Computed values

Calculations on LaInZnTe2Se (space group Pm, #6) with AM05+U (remark: doubtful: it includes the strain energy of another functional's geometry) yield a ΔE$_{mix}$ vs. P21/m LaInZnTe$_3$ and P21/m LaInZnSe$_3$ of 8.619 meV atom⁻¹.
With AM05+U, we obtain for LaInZnTeSe$_2$ (space group Pm, no. 6) (remark: doubtful: it includes the strain energy of another functional's geometry) a ΔE$_{mix}$ vs. P21/m LaInZnTe$_3$ and P21/m LaInZnSe$_3$ of 0.862 meV atom⁻¹.